[r²SCAN] PtNi₄La₂Ge₃ [#115]: computed E_g = 0.00 eV
[r²SCAN] GaInRh₂Ba [#129]: mean Bader charge on barium atoms = 1.25 e, mean Bader charge on rhodium atoms = -0.89 e, mean Bader charge on indium atoms = 0.34 e, mean Bader charge on gallium atoms = 0.19 e
[r²SCAN] Ni₂YP₂ [#139]: spectral reflectance R(λ) at 450 nm = 44 %, spectral reflectance R(λ) at 550 nm = 44 %, spectral reflectance R(λ) at 633 nm = 46 %, spectral reflectance R(λ) at 650 nm = 47 %
[r2SCAN+rVV10] InAsSe [#62]: band center ε_4p − E_VBM of occupied As states = -2.59 eV, occupation n_4p per Se atom = 4.5, band center ε_4p − E_VBM of occupied Se states = -2.70 eV
[r2SCAN+rVV10] Mg(NO₃)₂·2H₂O [#14]: hydrostatic pressure coefficient of the energy gap = -0.3 meV/GPa, computed derivative of the band gap with respect to ln V = 0.01 eV, computed rate of change of the minimum vertical gap with the natural logarithm of volume = 0.01 eV, hydrostatic bulk modulus = 26.7 GPa
[r²SCAN] AlInNb₄C₂ [#187]: plasma frequency = 4.29 eV, root-mean-square Fermi velocity = 4.92 ×10⁵ m/s, resistivity–mean free path product (ρλ) = 14.5 ×10⁻¹⁶ Ω m², lowest Drude plasma frequency = 2.47 eV, maximum plasma energy ħω_p = 4.95 eV, electrical resistivity times electron mean free path (ρ·λ) for transport along the best axis = 11.1 ×10⁻¹⁶ Ω m²
[r²SCAN] TcK₂O₂F₄ [#12]: ⟨V_Bader⟩(K) = 18.5 Å3, ⟨V_Bader⟩(Tc) = 8.9 Å3, ⟨V_Bader⟩(O) = 15.3 Å3, ⟨V_Bader⟩(F) = 14.2 Å3
[r²SCAN] Nb₂TiB₄ [#71]: d_NN(B–B) = 1.74 Å, NN Nb–B separation = 2.37 Å, NN Ti–B separation = 2.42 Å
[r²SCAN] RuNiY₆ [#26]: total magnetic moment per atom = 0.03 μB per atom
[r2SCAN+rVV10] tellurium dioxide [#62] (remark: elastically unstable): elastic constant C11 = 149 GPa, elastic constant C12 = 20.8 GPa, elastic constant C13 = 22.8 GPa, elastic constant C22 = 184 GPa, elastic constant C23 = -9.0 GPa, elastic constant C33 = 50.3 GPa
[r2SCAN+U] PtCuBi₂O₆ [#14]: Néel temperature T_N = 15 K, mean-field estimate of the ordering temperature = 32 K, Weiss constant θ = -6.3 K, magnon bandwidth W = 23 meV, spin-wave velocity v_sw (maximum) = 9.2 km s⁻¹
[r²SCAN] ZnPtCa₂ [#123]: average volume per atom = 22.4 Å^3/atom
[r²SCAN] Fe₃Th₇ [#186]: plasma frequency = 1.82 eV, root-mean-square Fermi velocity = 1.75 ×10⁵ m/s, resistivity–mean free path product (ρλ) = 28.3 ×10⁻¹⁶ Ω m², lowest Drude plasma frequency = 1.61 eV, maximum plasma energy ħω_p = 1.92 eV, electrical resistivity times electron mean free path (ρ·λ) for transport along the best axis = 26.6 ×10⁻¹⁶ Ω m²
[r²SCAN] Sc₂Se₃O₁₀ [#14]: m*_DOS (electrons) = 6.1 m0, effective density of states in the conduction band at 300 K = 3.8e+20 cm⁻³, splitting between the lowest and second-lowest conduction bands = 0.00 eV, hole effective mass m_p* = 5.7 m0, valence band DOS mass = 7.3 m0, effective density of states in the valence band at 300 K = 5e+20 cm⁻³
[r²SCAN] BaNiSc2S4 [Cmcm]: hole mass along the a-axis = 0.55 m0, effective hole mass along the crystallographic c axis = 1.1 m0, m*_h,b = 3.6 m0
[r²SCAN] Pd₂TeO₆ [#136] (remark: metallic, and in good metals electrons carry most of the heat): Pugh's ratio B/G = 2.98, speed of sound (longitudinal) = 6.45 km s⁻¹, transverse sound velocity = 3.10 km s⁻¹, average speed of sound = 3.49 km s⁻¹, θ_D = 460 K, theoretical minimum κ_L = 1.4 W m-1 K-1